DFT results

formula	space group	case	functional	remark	result
one additional F atom incorporated in an amorphous Ta4N5 matrix	-	in one cell, at the most stable site, with nearby atoms Ta 2.23, Ta 2.26, N 2.44, Ta 2.65, Ta 2.73 Å away, without zero-point energy	RPBE on rescaled r2SCAN geometries	not checked against measurements; a learned potential made the glass	dissolution energy per atom from gaseous F2 at the most stable site -3.50 eV
the aqueous equilibrium [Hf(OH)6]²⁻ + H3PO4 ⇌ [Hf(HPO4)(OH)4(H2O)]²⁻ + H2O	-	ligand, in any protonation state: phosphate	ωB97M-V/SMD//B3LYP-D4 with no outer waters	not checked against measurements, and ωB97M-V/SMD's mean absolute error on binding constants is 8.1 log units	decadic logarithm of K_eq at 25 °C 21.7; Δ_rG° at 25 °C -124.1 kJ/mol
amorphous In-Ga-Zn oxide (In:Ga:Zn = 3:1:1)	-	O atom (neighbours In at 2.13 Å (which has 6 O), Ga at 2.13 Å (5 O), In at 2.16 Å (6 O), In at 2.17 Å (6 O)), defect-free, quenched sample 1, 1 eV broadening, energy scale calibrated to ZnO's measured peak	r2SCAN with half a core hole	not checked against measurements; a learned potential made the glass	O K-edge absorption intensity at the top of peak 1 of 3 (as a cross section) 0.96 Mb; O K-edge absorption cross section at the 2nd of 3 peaks 0.99 Mb; O K-edge NEXAFS cross section at the 3rd of 3 maxima 0.90 Mb
a-SiCN:H with 39 at.% H (modeled as Si36N22C28H54)	-	one HCl molecule, energetically preferred site in one glass model, centered 2.69 Å from the nearest atom of the unperturbed network, closest approach H–H at 1.48 Å	PBE0-D3(BJ) on r2SCAN+rVV10 geometries	not checked against measurements; the glass is a bond-switching model; for the intact gas, which may also react with the glass	solution energy (relative to the free gas, negative if bound) -0.47 eV
YB4	P4/mbm	cell and coordinates from the r²SCAN meta-GGA	LAK	-	ballistic conductance per unit area across the (001) plane 0.329 ×10¹⁵ S/m²; ballistic conductance per unit area across the (100) plane 0.205 ×10¹⁵ S/m²; ballistic conductance per unit area across the (110) plane 0.199 ×10¹⁵ S/m²; ballistic conductance per unit area across the (101) plane 0.298 ×10¹⁵ S/m²; ballistic conductance per unit area across the (111) plane 0.279 ×10¹⁵ S/m²
the aqueous reaction SiH2F(SiH3) + H2O → SiH2F(OH) + SiH4	-	undissociated molecules at 1 mol/L in pure water, no explicit solvent	LC-ωPBE-D3(BJ)/SMD//B3LYP-D4	checked against only a few measurements	Gibbs free energy change for the reaction at 25 °C -107.1 kJ/mol
perovskite SrTiO3 with 1 Bi for Sr and 1 Li for Sr in 4 formula units	-	lowest arrangement found, stress-free, space group Pm, pseudocubic axes a ≤ b ≤ c, single domain at 0 K and fixed strain	r2SCAN+rVV10 with PBEsol's Born charges and ε∞	this method missed its lab check; the cell is polar, so this may be a frozen ferroelectric's response; omits the quantum motion that keeps real SrTiO3 non-polar	mean zero-frequency dielectric permittivity ε(0) 59.0; ε_s along a 65.8; b-axis static k value 79.2; zero-frequency relative permittivity for E ∥ c 32.0
gaseous MoF5(NH2)	-	name: amidopentafluoromolybdenum	ωB97X-D3(BJ)	-	net Hirshfeld charge on the Mo atom 1.07 e; minimum Hirshfeld charge on a single F atom -0.24 e; highest Hirshfeld charge on any F atom -0.20 e; Hirshfeld charge on the NH2 ligand 0.02 e